Calculated properties

VASP (PBEsol) predicts that Al-doped 4H-SiC (10^20.7 cm⁻³) grown at 2200 °C with an anion share of 1 has a log10 of the holes per cm³ of 20.70, an acceptor level of 0.160 eV, a log10 of the compensating charge per cm³ of 17.66 and a supersaturation of -0.00406 eV.

VASP (PBEsol with hybrid band edges) predicts that SnS:K ([K] = 10^19.5 cm⁻³, growth temperature 650 °C, anion share 1) has a log10 of the holes per cm³ of 19.83, an acceptor level of 0.00140 eV, a log10 of the compensating charge per cm³ of 14.72 and a supersaturation of -0.123 eV.

Our DFT code (r2SCAN) predicts that gallium-doped zinc-blende SiC (N_Ga = 10^18.05 cm⁻³, T_growth = 1800 °C, anion share = 1) has a log10 of the holes per cm³ of 17.80, an acceptor level of 0.123 eV and a log10 of the compensating charge per cm³ of 13.3.

VASP (PBEsol with hybrid band edges) predicts that WS2:P ([P] = 10^18 cm⁻³, growth temperature 600 °C, anion share 0.1) has a log10 of the holes per cm³ of 16.49 and a supersaturation of 0.377 eV.

HSE (33% exact exchange) defect energies in mass action predicts that GaP:Be ([Be] = 10^15.6 cm⁻³, growth temperature 750 °C, anion share 0) has a log10 of the holes per cm³ of 15.60.

VASP (PBEsol with hybrid band edges) predicts that In-doped (10^19.45 cm⁻³) GeSi with x_Si = 25% and a growth temperature of 900 °C has a log10 of the holes per cm³ of 19.45, a log10 of the compensating charge per cm³ of 13.66 and a log10 of the solubility per cm³ of 19.07.

VASP (PBEsol) predicts that InP:Mg ([Mg] = 10^17.05 cm⁻³, growth temperature 800 °C, anion share 0.7) has a log10 of the holes per cm³ of 17.03, a log10 of the compensating charge per cm³ of 14.7 and a supersaturation of -0.449 eV.

VASP (PBEsol with hybrid band edges) predicts that GaSb, doped with 10^20.4 cm⁻³ Zn and 10^15 cm⁻³ O, grown at 475 °C with anion share 0.9 has a log10 of the holes per cm³ of 20.40 and a supersaturation of 0.598 eV.

HSE (33% exact exchange) defect energies in mass action predicts that GaSb:Cd ([Cd] = 10^19 cm⁻³, growth temperature 400 °C, anion share 0.65) has a log10 of the holes per cm³ of 19.00 and a supersaturation of -0.161 eV.

Our DFT code (r2SCAN) predicts that GaAs doped to 10^18.3 cm⁻³ with zinc, grown at 550 °C in 10^−1 bar of hydrogen with the anion chemical potential a fraction 0.6 of the way from the anion-poor to the anion-rich limit, and subsequently annealed at 475 °C has a log10 of the holes per cm³ of 18.30 and a supersaturation of -0.738 eV.

VASP (PBEsol) predicts that ZnTe–MgTe alloy (32% MgTe) doped with Ag to 10^17.3 cm⁻³ and grown at 600 °C at anion share 1 has a log10 of the holes per cm³ of 17.44 and a supersaturation of -0.748 eV.

VASP (PBEsol) predicts that GaSb–AlSb alloy (14% AlSb) doped with Zn to 10^19.3 cm⁻³, grown at 700 °C, anion share 0.9 and a hydrogen partial pressure of 10^−1 bar, with a post-growth anneal at 400 °C has a log10 of the holes per cm³ of 19.33, a log10 of the solubility per cm³ of 20.77 and a supersaturation of -0.763 eV.

Our DFT code (r2SCAN) predicts that InSe:Cd ([Cd] = 10^17.1 cm⁻³, growth temperature 570 °C, anion share 1) has a log10 of the holes per cm³ of 17.03, a log10 of the compensating charge per cm³ of 14.11, a log10 of the solubility per cm³ of 17.16 and a supersaturation of -0.0120 eV.

VASP (PBEsol) predicts that as-grown Ge:Ga (Ga concentration 10^20.15 cm⁻³, growth at 900 °C) has a log10 of the holes per cm³ of 20.15 and a log10 of the solubility per cm³ of 20.96.

VASP (PBEsol) gives BP:Be ([Be] = 10^18.55 cm⁻³, growth temperature 1100 °C, anion share 0.1) a log10 of the holes per cm³ of 18.33, a log10 of the solubility per cm³ of 19.69 and a supersaturation of -0.466 eV.

VASP (PBEsol with hybrid band edges) predicts that GaSe doped to 10^19 cm⁻³ with zinc and grown at 900 °C in 10^0 bar of hydrogen with the anion chemical potential a fraction 1 of the way from the anion-poor to the anion-rich limit has a log10 of the holes per cm³ of 16.38, a log10 of the compensating charge per cm³ of 18.24 and a supersaturation of 0.346 eV.

VASP (PBEsol with hybrid band edges) predicts that BAs–BP alloy (40% BP) doped with Be to 10^18.85 cm⁻³, grown at 900 °C, anion share 0.5 and a hydrogen partial pressure of 10^−1 bar, with a post-growth anneal at 700 °C has a log10 of the holes per cm³ of 18.74, a log10 of the compensating charge per cm³ of 12.18 and a supersaturation of -0.00932 eV.

Our DFT code (r2SCAN) predicts that ZnTe:P ([P] = 10^19.42 cm⁻³, growth temperature 1000 °C, anion share 0.3) has a log10 of the holes per cm³ of 19.42, an acceptor level of 0.0447 eV, a log10 of the compensating charge per cm³ of 14 and a supersaturation of -0.521 eV.

Our DFT code (r2SCAN) gives diamond (C) doped with beryllium to 10^19.3 cm⁻³ at a growth temperature of 1700 °C a log10 of the holes per cm³ of 13.28, an acceptor level of 0.826 eV and a supersaturation of 3.39 eV.

HSE (33% exact exchange) defect energies in mass action gives GaAs–GaP alloy (50% GaP) doped with Be to 10^19.88 cm⁻³ and grown at 1000 °C at anion share 0.67 a log10 of the holes per cm³ of 19.85, a log10 of the compensating charge per cm³ of 18.36, a log10 of the solubility per cm³ of 19.59 and a supersaturation of 0.143 eV.

HSE06 defect energies with mass action gives WS2–WSe2 alloy (30% WSe2) doped with Ta to 10^20.6 cm⁻³ and grown at 1100 °C at anion share 0.7 a log10 of the holes per cm³ of 20.60 and a supersaturation of -0.169 eV.

HSE (33% exact exchange) defect energies in mass action gives SnS, doped with 10^18.53 cm⁻³ Tl, grown at 400 °C with anion share 1 a log10 of the holes per cm³ of 18.80, a log10 of the compensating charge per cm³ of 13.33 and a supersaturation of -0.198 eV.

VASP (PBEsol with hybrid band edges) predicts that BAs:Be ([Be] = 10^19.62 cm⁻³, growth temperature 900 °C, anion share 0.6) has a log10 of the holes per cm³ of 19.62, an acceptor level of 0.0474 eV, a log10 of the solubility per cm³ of 19.22 and a supersaturation of 0.192 eV.

VASP (PBEsol with hybrid band edges) gives GaP doped to 10^17 cm⁻³ with beryllium, grown at 720 °C in 10^−1 bar of hydrogen with the anion chemical potential a fraction 0.5 of the way from the anion-poor to the anion-rich limit, and subsequently annealed at 550 °C a log10 of the holes per cm³ of 16.98, a log10 of the compensating charge per cm³ of 13.1 and a supersaturation of -0.712 eV.